| compound | symmetry | system | theory | remark | result |
|---|---|---|---|---|---|
| Pb2SnSe2Te | No. 156 | Sb substitutional on Sn (SbSn), site fraction 1/4 | PET-OMat-S (machine-learned potential) | - | ΔE_sub 0.8 eV |
| Rh3S8 | No. 148 | Se substitutional on S (SeS) (4-fold site), site fraction 1/24 | r2SCAN meta-GGA | - | ΔE_sub 0.2 eV |
| Hf6CN5 | No. 65 | - | PET-MAD-S 1.6 (machine-learned potential) | - | Voigt–Reuss–Hill shear modulus 146.9 GPa; isotropic Young's modulus in the Voigt–Reuss–Hill (VRH) scheme 365.5 GPa; ν_VRH 0.244; longitudinal sound speed in the polycrystalline material 5.660 km s⁻¹; vt (polycrystal) 3.293 km s⁻¹; Debye temperature from elastic constants 478.1 K |
| ordered PbSe0.5Te0.5 | No. 10 | (110) surface, film thickness 7.7 Å | HSE06 hybrid DFT | - | electron affinity 3.9 eV |
| Rh5Pt | No. 123 | - | optB86b-vdW | doubtful: it includes the strain energy of another functional's geometry | formation energy from the elements 0.0 eV atom⁻¹ |
| Pd4Ag5 | I4/mmm | (001) surface, 4.0 Å film | EAM (force field) | - | surface energy per unit area 1.2 J/m^2 |
| Cr2MoVO6 | No. 146 | Bi substitutional on Cr (Bi(Cr)) (site 2 of 2), site fraction 1/8 | HSE06 hybrid DFT | doubtful: it relaxed to a cell whose proportions differ from the given one's by over 8% | density of electronic states g(E) within roughly 0.4 eV on either side of the Fermi level 0.000 states/eV per atom; cell spin magnetic moment 1 Bohr magnetons; largest local spin magnetic moment μ_spin 2.535 Bohr magnetons |
| fluorite-type PtSn2 | - | - | TASK | - | density of electronic states g(E) within roughly 0.4 eV on either side of the Fermi level 0.283 states/eV per atom |
| Ta2Nb4Si5 | C2/c | neutral Nb-on-Ta antisite, 44-atom cell | HSE06 hybrid DFT | - | density of electronic states g(E) within roughly 0.4 eV on either side of the Fermi level 0.393 states/eV per atom |
| Mg4NbRh5 | No. 123 | vanadium substitutional on Nb, site fraction 1/4 | DFT (PBEsol) | - | density of electronic states g(E) within roughly 0.4 eV on either side of the Fermi level 0.655 states/eV per atom; spin polarisation near the Fermi level 6.95 %; cell spin magnetic moment 0.807 Bohr magnetons; largest local spin magnetic moment μ_spin 0.660 Bohr magnetons |
| Sc6Ga2N | Fm-3m | (111) surface, 10.0 Å film | DFT (PBEsol) | doubtful: the smearing may have much effect on the result | E_vac − EF 3.8 eV |
| AuAg4In | C2/m | (100) surface, 17.3 Å film | DFT (PBEsol) | - | surface energy per unit area 1.1 J/m^2 |